DFT results

At the SOGGA level, a Co_{Ni} center in tetragonal Al4NiPt2Ru [I4/mmm, #139] (1 in 4) shows an energy of substitution of 0.14 eV. At the r²SCAN level, monoclinic ordered Mg0.2Hg0.8Se0.4S0.4Te0.2 [C2, #5] shows a volumetric mass density of 6.858 g/cm3, a ⟨d_NN⟩ of 2.603 angstrom, a unit-cell parameter a of 6.149 angstrom, a length of lattice vector b of 30.13 angstrom, a c-axis lattice parameter of 6.148 angstrom and a lattice parameter β (conventional cell) of 90.06 deg.